Computed values

hafnium zirconium nitride Hf$_{2}$ZrN$_{2}$ (R$\bar{3}$m) | PET-MAD-S 1.6 (machine-learned potential) (remark: without LO-TO splitting) | maximum zone-center phonon frequency (no LO-TO splitting) 472 cm-1
Nb-Ta-Mo compound Nb$_{4}$Ta$_{3}$Mo$_{2}$ (P$\bar{3}$m1) | r2SCAN meta-GGA (remark: without LO-TO splitting) | maximum zone-center phonon frequency (no LO-TO splitting) 217 cm-1